hexagonal gallium nitride, Ga-site vacancy, -2 charge state, S = 1/2, symmetry close to Cs / r²SCAN on HSE06 geometries / total net spin on gallium atoms: -0.02 electrons / total net spin on nitrogen atoms: 1.02 electrons